{"formula": "reaction Ru(cymene)(chd)* → Ru(cyclo[C(CH(CH2)(CH3))CHCHC(CH3)CHCH])(chd)* + H* on Ru(10-15)", "case": "chd: 1,3-cyclohexadiene, cymene: p-cymene", "xc": "harmonic transition-state theory on RPBE//rev-vdW-DF2", "remark": "an adsorbate's ring lies on the surface, and has nearly left its metal", "log₁₀ of the forward rate constant k_f (s⁻¹) at 200 °C": 3.0, "log₁₀ of the forward rate constant k_f (s⁻¹) at 300 °C": 4.6, "log₁₀ of the forward rate constant k_f (s⁻¹) at 400 °C": 5.8, "log10 of the site-normalized backward rate constant in s⁻¹ at unit coverages, 300 °C": 6.6}
{"formula": "splitting of SiCl3CH3* into CH3* and SiCl3* on the Mo5Si3(110) surface with silicon as the outermost layer", "xc": "harmonic transition-state theory on rev-vdW-DF2", "remark": "this method missed its lab check on barriers; a lower path, on which other bonds change too, may exist; only an estimate, as no saddle converged", "log₁₀ of the forward rate constant k_f (s⁻¹) at 200 °C": -1.3, "log₁₀ of the forward rate constant k_f (s⁻¹) at 300 °C": 1.0, "log₁₀ of the forward rate constant k_f (s⁻¹) at 400 °C": 2.7, "log10 of the site-normalized backward rate constant in s⁻¹ at unit coverages, 300 °C": -3.9, "log10 of the reaction probability per incident gas molecule at 300 °C": -11.8}
{"formula": "dissociation of Al(CH3)2Cl* into Al(CH3)Cl* and CH3* on the Al-terminated Al3Ta(110) slab precovered by N(CH3)2 at 3.6 per nm²", "case": "1.4 nm² cell", "xc": "harmonic transition-state theory on RPBE//rev-vdW-DF2", "remark": "the layer rearranges into a higher form than its reference, and a lower one may exist; may be too fast, as any rise to the separated fragments isn't counted; the reactant is unbound in this method, so this means little", "log₁₀ of the forward rate constant k_f (s⁻¹) at 200 °C": 8.2, "log₁₀ of the forward rate constant k_f (s⁻¹) at 300 °C": 9.1, "log₁₀ of the forward rate constant k_f (s⁻¹) at 400 °C": 9.8}
{"formula": "the reaction N2H4* → 2 NH2* on Mo(110) precovered with 12.5 CO per nm²", "case": "1.12 nm² cell", "xc": "harmonic transition-state theory on optB88-vdW//rev-vdW-DF2", "remark": "the same calculation in rev-vdW-DF2 missed its lab check on clean surfaces' barriers", "log₁₀ of the forward rate constant k_f (s⁻¹) at 200 °C": 2.1, "log₁₀ of the forward rate constant k_f (s⁻¹) at 300 °C": 4.1, "log₁₀ of the forward rate constant k_f (s⁻¹) at 400 °C": 5.5, "log10 of the site-normalized backward rate constant in s⁻¹ at unit coverages, 300 °C": -8.0}
{"formula": "CCHCHCHC* dissociation to CCHCHCC* + H* on the (110) face of Al-terminated D0₂₃ (ZrAl3-type) ZrAl3", "xc": "harmonic transition-state theory on rev-vdW-DF2", "remark": "this method missed its lab check on barriers", "log₁₀ of the forward rate constant k_f (s⁻¹) at 200 °C": 3.7, "log₁₀ of the forward rate constant k_f (s⁻¹) at 300 °C": 5.4, "log₁₀ of the forward rate constant k_f (s⁻¹) at 400 °C": 6.5, "log10 of the site-normalized backward rate constant in s⁻¹ at unit coverages, 300 °C": 5.7}
{"formula": "the reaction SiCl4* → SiCl3* + Cl* on Si-terminated TaSi2(10-12) precovered with 6.5 CH3O per nm²", "case": "1.53 nm² cell", "xc": "harmonic transition-state theory on r2SCAN+rVV10//rev-vdW-DF2", "remark": "the same calculation in rev-vdW-DF2 missed its lab check on clean surfaces' barriers; the barrier may be too high, as the path starts above the reactants' lowest state; the surface itself rearranges; the layer rearranges into a higher form than its reference, and a lower one may exist; the barrier may be too low, as DFT didn't follow the whole path; may be too fast, as any rise to the separated fragments isn't counted", "log₁₀ of the forward rate constant k_f (s⁻¹) at 200 °C": -2.5, "log₁₀ of the forward rate constant k_f (s⁻¹) at 300 °C": 0.2, "log₁₀ of the forward rate constant k_f (s⁻¹) at 400 °C": 2.2, "log10 of the unblocked reaction probability per gas-surface encounter at 300 °C (no blocking by the layer)": -13.0}
{"formula": "decomposition of adsorbed CHCHCCCHCHCCH to adsorbed CHCCHCHCC and adsorbed C2H2 on the Rh(100) surface", "xc": "harmonic transition-state theory on optB88-vdW//rev-vdW-DF2", "remark": "the same calculation in rev-vdW-DF2 missed its lab check on barriers", "log₁₀ of the forward rate constant k_f (s⁻¹) at 200 °C": 2.0, "log₁₀ of the forward rate constant k_f (s⁻¹) at 300 °C": 4.0, "log₁₀ of the forward rate constant k_f (s⁻¹) at 400 °C": 5.4, "log10 of the site-normalized backward rate constant in s⁻¹ at unit coverages, 300 °C": 0.2}
{"formula": "the reaction Al(CH3CH(CH2)CH3)2(dmap)* → Al(CH3CH(CH2)CH3)(dmap)* + CH3CH(CH2)CH3* on Al-terminated Ni2Al3(10-11)", "case": "dmap: 1-dimethylamino-2-propoxide", "xc": "harmonic transition-state theory on r2SCAN+rVV10//rev-vdW-DF2", "remark": "the same calculation in rev-vdW-DF2 missed its lab check on barriers", "log₁₀ of the forward rate constant k_f (s⁻¹) at 200 °C": 8.4, "log₁₀ of the forward rate constant k_f (s⁻¹) at 300 °C": 9.1, "log₁₀ of the forward rate constant k_f (s⁻¹) at 400 °C": 9.6, "log10 of the site-normalized backward rate constant in s⁻¹ at unit coverages, 300 °C": 1.2, "log10 of the reaction probability per incident gas molecule at 300 °C": 0.0}
{"formula": "SiH3N(CH3)2* → N(CH3)2* + SiH3* on tetragonal MoSi2(112) (Si-terminated) with 6.5 Br/nm² preadsorbed", "case": "1.24 nm² cell", "xc": "harmonic transition-state theory on RPBE//rev-vdW-DF2", "remark": "the surface itself rearranges; the layer rearranges into a higher form than its reference, and a lower one may exist; the layer has a lower arrangement that the search missed; the barrier may be too high, as the path starts above the reactants' lowest state; may be too fast, as any rise to the separated fragments isn't counted; the reactant is unbound in this method, so this means little", "log₁₀ of the forward rate constant k_f (s⁻¹) at 200 °C": -8.4, "log₁₀ of the forward rate constant k_f (s⁻¹) at 300 °C": -4.7, "log₁₀ of the forward rate constant k_f (s⁻¹) at 400 °C": -2.1}
{"formula": "the reaction Al(N(CH3)2)F2* → AlF2* + N(CH3)2* on Al/Ru-terminated RuAl(110)", "xc": "harmonic transition-state theory on rev-vdW-DF2", "remark": "this method missed its lab check on barriers", "log₁₀ of the forward rate constant k_f (s⁻¹) at 200 °C": 6.6, "log₁₀ of the forward rate constant k_f (s⁻¹) at 300 °C": 7.6, "log₁₀ of the forward rate constant k_f (s⁻¹) at 400 °C": 8.3, "log10 of the site-normalized backward rate constant in s⁻¹ at unit coverages, 300 °C": 10.8, "log10 of the reaction probability per incident gas molecule at 300 °C": 0.0}
{"formula": "reaction Ni(iPr-amd)* → Ni* + iPr-amd* on Ni/Si-terminated NiSi(010) (axes b < a < c)", "case": "iPr-amd: N,N'-diisopropylacetamidinate", "xc": "harmonic transition-state theory on rev-vdW-DF2", "remark": "this method missed its lab check on barriers", "log₁₀ of the forward rate constant k_f (s⁻¹) at 200 °C": 2.6, "log₁₀ of the forward rate constant k_f (s⁻¹) at 300 °C": 4.4, "log₁₀ of the forward rate constant k_f (s⁻¹) at 400 °C": 5.6, "log10 of the site-normalized backward rate constant in s⁻¹ at unit coverages, 300 °C": 4.0}
{"formula": "reaction Al(dmap)I2* → AlI2* + dmap* on Al/Cu-terminated θ-CuAl2(101)", "case": "dmap: 1-dimethylamino-2-propoxide", "xc": "harmonic transition-state theory on rev-vdW-DF2", "remark": "this method missed its lab check on barriers; an earlier saddle may be higher", "log₁₀ of the forward rate constant k_f (s⁻¹) at 200 °C": 3.2, "log₁₀ of the forward rate constant k_f (s⁻¹) at 300 °C": 5.0, "log₁₀ of the forward rate constant k_f (s⁻¹) at 400 °C": 6.3, "log10 of the site-normalized backward rate constant in s⁻¹ at unit coverages, 300 °C": 5.3, "log10 of the reaction probability per incident gas molecule at 300 °C": -0.8}
{"formula": "bond scission SiH2I2* → SiH2I* + I* on Ru/Si-terminated CsCl-structure RuSi(110) bearing 6.2 coadsorbed CO per nm²", "case": "0.97 nm² cell", "xc": "harmonic transition-state theory on RPBE//rev-vdW-DF2", "remark": "it may split as it lands; the saddle has no imaginary mode on a rigid slab; the reactant is unbound in this method, so this means little", "log₁₀ of the forward rate constant k_f (s⁻¹) at 200 °C": -1.4, "log₁₀ of the forward rate constant k_f (s⁻¹) at 300 °C": 1.0, "log₁₀ of the forward rate constant k_f (s⁻¹) at 400 °C": 2.7}
{"formula": "surface reaction Mo(NH3)(PF3)4(ads) → Mo(NH3)(PF3)3(ads) + PF3(ads) on Mo/N-terminated β-Mo2N(001)", "xc": "harmonic transition-state theory on r2SCAN+rVV10//rev-vdW-DF2", "remark": "the same calculation in rev-vdW-DF2 missed its lab check on barriers; only an estimate, as no saddle converged", "log₁₀ of the forward rate constant k_f (s⁻¹) at 200 °C": 9.4, "log₁₀ of the forward rate constant k_f (s⁻¹) at 300 °C": 9.9, "log₁₀ of the forward rate constant k_f (s⁻¹) at 400 °C": 10.2, "log10 of the site-normalized backward rate constant in s⁻¹ at unit coverages, 300 °C": -3.2}
{"formula": "the reaction Ir(CH2CHCH2)(CO)3* → Ir(CH2CCH2)(CO)3* + H* on Ir(111) precovered with 5.6 NH per nm²", "case": "1.61 nm² cell", "xc": "harmonic transition-state theory on r2SCAN+rVV10//rev-vdW-DF2", "remark": "the same calculation in rev-vdW-DF2 missed its lab check on clean surfaces' barriers; a bond is so stretched that an adsorbate may be little more than its pieces; a ligand is bound by another atom than usual; the layer rearranges into a higher form than its reference, and a lower one may exist; an adsorbed state may be short-lived; the layer has a lower arrangement that the search missed; the search may have missed a lower arrangement of the layer; may be too fast, as any rise to the separated fragments isn't counted", "log₁₀ of the forward rate constant k_f (s⁻¹) at 200 °C": 11.4, "log₁₀ of the forward rate constant k_f (s⁻¹) at 300 °C": 11.7, "log₁₀ of the forward rate constant k_f (s⁻¹) at 400 °C": 11.9}
{"formula": "reaction Co(iPr-amd)2* → Co(CH3CH(CH2)NC(CH3)NCH(CH3)CH3)(iPr-amd)* + H* on Co/Si-terminated CoSi(100) precovered with 10.2 H per nm²", "case": "1.56 nm² cell, iPr-amd: N,N'-diisopropylacetamidinate", "xc": "harmonic transition-state theory on r2SCAN+rVV10//rev-vdW-DF2", "remark": "the same calculation in rev-vdW-DF2 missed its lab check on clean surfaces' barriers; the energy of spin polarization is rev-vdW-DF2's; close to its periodic image, so may depend on the cell's size; the slab's lower magnetic state isn't used; may be too fast, as any rise to the separated fragments isn't counted; may be bound too weakly, as this method favours another spin", "log₁₀ of the forward rate constant k_f (s⁻¹) at 200 °C": 6.0, "log₁₀ of the forward rate constant k_f (s⁻¹) at 300 °C": 7.2, "log₁₀ of the forward rate constant k_f (s⁻¹) at 400 °C": 7.9}
{"formula": "reaction Co(iPr-dad)* → Co* + iPr-dad* on Co/Si-terminated CoSi2(110)", "case": "iPr-dad: 1,4-diisopropyl-1,4-diazabutadiene", "xc": "harmonic transition-state theory on rev-vdW-DF2", "remark": "this method missed its lab check on barriers; no saddle was found on the path", "log₁₀ of the forward rate constant k_f (s⁻¹) at 200 °C": 8.2, "log₁₀ of the forward rate constant k_f (s⁻¹) at 300 °C": 9.2, "log₁₀ of the forward rate constant k_f (s⁻¹) at 400 °C": 9.9, "log10 of the site-normalized backward rate constant in s⁻¹ at unit coverages, 300 °C": 6.6}
{"formula": "the reaction Ti(CH3)Cl3* → Ti(CH2)Cl3* + H* on Al-terminated Al3Ti(110) precovered with 3.6 CH3CH(CH2)CH3 per nm²", "case": "1.4 nm² cell", "xc": "harmonic transition-state theory on RPBE//rev-vdW-DF2", "remark": "a lower path may have been missed; may be too fast, as any rise to the separated fragments isn't counted; the reactant is unbound in this method, so this means little", "log₁₀ of the forward rate constant k_f (s⁻¹) at 200 °C": -11.6, "log₁₀ of the forward rate constant k_f (s⁻¹) at 300 °C": -7.4, "log₁₀ of the forward rate constant k_f (s⁻¹) at 400 °C": -4.5}
{"formula": "the reaction HfCpNCl* + H* → HfCpN* + HCl* on Hf/N-terminated HfN(100)", "xc": "harmonic transition-state theory on optB88-vdW//rev-vdW-DF2", "remark": "the same calculation in rev-vdW-DF2 missed its lab check on barriers; only an estimate, as no saddle converged; a reactant or product has no intact minimum", "log10 of the forward rate constant in s⁻¹ at 200 °C, per site at unit coverages": -26.7, "log10 of the forward rate constant in s⁻¹ at 300 °C, per site at unit coverages": -19.8, "log10 of the forward rate constant in s⁻¹ at 400 °C, per site at unit coverages": -14.9}
{"formula": "reaction Ni(tmeda)Cl2* + Al* → Ni(tmeda)Cl* + AlCl* on Al/Ni-terminated NiAl(110) precovered with 12.2 Al per nm²", "case": "1.64 nm² cell, tmeda: tetramethylethylenediamine", "xc": "harmonic transition-state theory on RPBE//rev-vdW-DF2", "remark": "an adsorbed state may be short-lived; it may split as it lands; the surface itself rearranges; may be too fast, as any rise to the separated fragments isn't counted", "log10 of the forward rate constant in s⁻¹ at 200 °C, per site at unit coverages": 7.3, "log10 of the forward rate constant in s⁻¹ at 300 °C, per site at unit coverages": 8.2, "log10 of the forward rate constant in s⁻¹ at 400 °C, per site at unit coverages": 8.8}
{"formula": "reaction H2O* + I* → HI* + OH* on Sc/Si-terminated ScSi(010) (axes c < a < b)", "xc": "harmonic transition-state theory on r2SCAN+rVV10//rev-vdW-DF2", "remark": "the same calculation in rev-vdW-DF2 missed its lab check on barriers", "log10 of the forward rate constant in s⁻¹ at 200 °C, per site at unit coverages": -0.3, "log10 of the forward rate constant in s⁻¹ at 300 °C, per site at unit coverages": 1.8, "log10 of the forward rate constant in s⁻¹ at 400 °C, per site at unit coverages": 3.2, "log10 of the site-normalized backward rate constant in s⁻¹ at unit coverages, 300 °C": 12.2}
{"formula": "surface reaction CH3O_ads → CH3_ads + O_ads on C54-type TiSi2(131) terminated by both Si and Ti atoms (axis convention a < b < c)", "xc": "harmonic transition-state theory on RPBE//rev-vdW-DF2", "log₁₀ of the forward rate constant k_f (s⁻¹) at 200 °C": -6.1, "log₁₀ of the forward rate constant k_f (s⁻¹) at 300 °C": -2.9, "log₁₀ of the forward rate constant k_f (s⁻¹) at 400 °C": -0.7, "log10 of the site-normalized backward rate constant in s⁻¹ at unit coverages, 300 °C": -9.1}
{"formula": "cyclo[CCCCCHCH]* → CCCHCHCC* on the Si/Ti-terminated (0001) surface of Ti5Si3", "xc": "harmonic transition-state theory on RPBE//rev-vdW-DF2", "remark": "the program warned about an electronic state", "log₁₀ of the forward rate constant k_f (s⁻¹) at 200 °C": 3.4, "log₁₀ of the forward rate constant k_f (s⁻¹) at 300 °C": 5.2, "log₁₀ of the forward rate constant k_f (s⁻¹) at 400 °C": 6.5, "log10 k_r (s⁻¹) for the reverse reaction at 300 °C": 0.5}
{"formula": "CH2CNH* → CHCNH* + H* on Pt(111)", "xc": "harmonic transition-state theory on RPBE//rev-vdW-DF2", "log₁₀ of the forward rate constant k_f (s⁻¹) at 200 °C": 8.3, "log₁₀ of the forward rate constant k_f (s⁻¹) at 300 °C": 9.3, "log₁₀ of the forward rate constant k_f (s⁻¹) at 400 °C": 9.9, "log10 of the site-normalized backward rate constant in s⁻¹ at unit coverages, 300 °C": 6.2, "log10 of the reaction probability per incident gas molecule at 300 °C": -2.1}
{"formula": "WO(CH3)Cl3 + H → WOCl3 + CH4 reaction with all species adsorbed on W(110)", "xc": "harmonic transition-state theory on optB88-vdW//rev-vdW-DF2", "remark": "the same calculation in rev-vdW-DF2 missed its lab check on barriers; the barrier may be far too high, as the path may not begin at the reactant's lowest pose", "log10 of the forward rate constant in s⁻¹ at 200 °C, per site at unit coverages": 0.4, "log10 of the forward rate constant in s⁻¹ at 300 °C, per site at unit coverages": 2.7, "log10 of the forward rate constant in s⁻¹ at 400 °C, per site at unit coverages": 4.3, "log10 of the site-normalized backward rate constant in s⁻¹ at unit coverages, 300 °C": -3.6}
{"formula": "reaction MoCp2* + H* → Mo(Cp)* + CpH* on Si-terminated Mo3Si(110)", "xc": "harmonic transition-state theory on RPBE//rev-vdW-DF2", "remark": "an adsorbate's ring lies on the surface, and has nearly left its metal; the saddle is only one stage's, and another may be higher; DFT didn't follow the whole path", "log10 of the forward rate constant in s⁻¹ at 200 °C, per site at unit coverages": 10.2, "log10 of the forward rate constant in s⁻¹ at 300 °C, per site at unit coverages": 10.8, "log10 of the forward rate constant in s⁻¹ at 400 °C, per site at unit coverages": 11.2}
{"formula": "decomposition of adsorbed SiF2 to adsorbed SiF and adsorbed F on silicon-terminated HfSi(210) (indexed with b < c < a)", "xc": "harmonic transition-state theory on RPBE//rev-vdW-DF2", "log₁₀ of the forward rate constant k_f (s⁻¹) at 200 °C": 10.5, "log₁₀ of the forward rate constant k_f (s⁻¹) at 300 °C": 10.9, "log₁₀ of the forward rate constant k_f (s⁻¹) at 400 °C": 11.2, "log10 of the site-normalized backward rate constant in s⁻¹ at unit coverages, 300 °C": 10.6, "log10 of the reaction probability per incident gas molecule at 300 °C": 0.0}
{"formula": "Al(CH3)3* → Al(CH3)2* + CH3* on the (110) face of CoAl, Al/Co-terminated, with 3.3 CH2CHCH2 nm⁻² preadsorbed", "case": "0.91 nm² cell", "xc": "harmonic transition-state theory on RPBE//rev-vdW-DF2", "remark": "only an estimate, as no saddle converged; DFT didn't follow the whole path; the reactant is unbound in this method, so this means little", "log₁₀ of the forward rate constant k_f (s⁻¹) at 200 °C": 6.5, "log₁₀ of the forward rate constant k_f (s⁻¹) at 300 °C": 7.5, "log₁₀ of the forward rate constant k_f (s⁻¹) at 400 °C": 8.2}